At the SevenNet-0 (machine-learned potential) level, CeCdCuO4 [I4mm] shows a mean atomic volume of 13 Å^3/atom.